Simulation summary

We ran HSE06 on r2SCAN+rVV10 geometries on tetragonal (P42/nmc) ZrO₂:Na with Na at a cation-site fraction of 6.25% and compensating V_O at an O-site fraction of 4.69% (zero external stress, random alloy modelled by one Zr₃₀Na₂O₆₁ SQS) (remark: the same calculation in r2SCAN+rVV10 missed its lab check) and found that its energy relative to the polar Pca21 phase is -47.2 meV per formula unit. When the point defect Pdᵢ in ordered ZnSe₀.₂₅S₀.₇₅ (#215) (chemically ordered alloy) is calculated with r2SCAN with HSE06 band edges (remark: a lower state may be missing; a charge may not be stable), the highest stable charge is 2 e. When N₂O* → NO* + N* on Ir(111) precovered with 7.8 Cl/nm² (cell cross-section 1.03 nm^2) is calculated with rev-vdW-DF2 (remark: this method missed its lab check on clean surfaces' barriers; the search may have missed a lower arrangement of the layer; an earlier saddle may be higher; it binds differently on the clean surface), the energy of the transition state less that on the clean surface, both relative to the gas is 1.05 eV. When the Mg_Hf-Cuᵢ complex in monoclinic HfO₂ (#14) (charge 0, spin 1/2, about C1 symmetry, nucleus: Cu with 4 O at 1.90 to 1.95 Å, 1 Mg at 2.46 Å and 1 Hf at 2.65 Å, part of the defect and with the most spin) is calculated with HSE, the net spin on the atom (in its Voronoi cell) is 0.664 electrons, the net s spin on the atom (in its PAW sphere) is 0.001 electrons, the net p spin on the atom (in its PAW sphere) is -0.005 electrons and the net d spin on the atom (in its PAW sphere) is 0.682 electrons. We ran r²SCAN on a Ga atom (neighbours O at 1.82, 1.84, 1.86 and 1.90 Å; nearest metal Ga at 3.02 Å; 2.58 Å from the defect) at interstitial H (charge +1; as a hydroxyl; nearest metals Ga at 2.4 Å, Zn at 2.5 Å, Ga at 2.5 Å, Ga at 2.6 Å and Zn at 3.3 Å) in non-crystalline Ga-Zn oxide of metal composition Ga:Zn = 2:1 (remark: such values missed their lab check; a learned potential made the glass) and found that its quadrupole coupling C_Q of ⁷¹Ga is 21.0 MHz and its field-gradient asymmetry η is 0.67. We ran TASK on interstitial H near the interfaces of the Hf₀.₅Zr₀.₅O₂/SiO₂ stack on Si(001) (depth 0.7 Å in a-SiO₂ from interface 1, top Si(001) face/SiO₂, binds to 2 Si in charge state +1 and to 1 Si in charge state -1) (remark: one site in one model; shallow levels aren't counted; its depth differs with its charge) and found that its stable charge with the Fermi level at the VBM of Si is 1 e and its stable charge with the Fermi level at the CBM of Si is -1 e. We ran r²SCAN on an O atom (bonded to 2 In and 1 Zn; to 3 In and 1 Zn without the defect; 2.91 Å from the defect) at an O vacancy holding two H (charge +2; as one H on metal and a hydroxyl; the missing O was bonded to 1 In and 3 Zn; nearest metals In at 1.9 Å, Zn at 2.2 Å, Zn at 2.2 Å, Zn at 2.3 Å and In at 3.3 Å) in non-crystalline In-Zn oxide of metal composition In:Zn = 1:3 (remark: not checked against measurements; a learned potential made the glass; without the cell's charged background, about 0.2 eV higher per unit of positive charge; with the core hole its sign may differ) and found that its initial-state O 1s binding-energy shift (relative to its element's mean in the defect-free film) is 0.17 eV and its initial-state O 1s binding-energy shift (relative to the same atom without the defect) is 0.53 eV. We ran harmonic transition-state theory on RPBE//rev-vdW-DF2 on the reaction CH3CH2OH* → CH2CH2OH* + H* on Mo(110) precovered with 1.7 C6H6 per nm² (1.75 nm² cell) (remark: any barrier to entering the layer is left out) and found that its log10 of the reaction probability per collision from the gas (300 °C, if the layer doesn't block it) is -12.9. When the point defect Ag_Ga in cubic GaAs (ground-state configuration in each charge state) is calculated with DD-r2SCAN, the relaxation volume (charge 0) is 5.4 Å³, the slope of the formation energy with tensile biaxial strain in the (001) plane (charge 0) is -29 meV/%, the slope of the formation energy with tensile strain under uniaxial stress along [110] (charge 0, minimum over orientations) is -26 meV/% and the slope of the formation energy with tensile strain under uniaxial stress along [110] (charge 0, maximum over orientations) is -2 meV/%. When a C atom (bonded to 3 H and Si; one of 3 alike) of intact adsorbed SiMe3(NMe2) on bare anatase-phase TiO₂ (101) substrate (surface coverage 0.86 nm⁻²) is calculated with r2SCAN on r2SCAN+rVV10 geometries, the Bader charge of C (ground state) is -0.76 e, the Bader charge of C (with the core hole, counting its charge) is -1.38 e, the adsorbate's gain of Bader electrons with the core hole (which overstates the charge transfer) is 0.10 and the range of the initial-state C 1s shifts over the like atoms (highest less lowest) is 0.32 eV. When the Ge_Si-Hf_Si complex in α-quartz SiO₂ (charge -1, spin 1/2, about C1 symmetry, nucleus: Si with 4 O at 1.59 to 1.63 Å, 3.08 Å from the atom with the most spin) is calculated with DD-PBE0 on HSE06 geometries (remark: a lower, rearranged state exists), the net spin on the atom (in its Voronoi cell) is 0.004 electrons. We ran RPBE-D3(0) on r2SCAN+rVV10 geometries on one Si atom on free-standing monolayer hexagonal BN containing one divacancy (remark: barely checked against measurements) and found that its binding energy (at its deepest site, against the free atom, positive if bound) is 8.30 eV.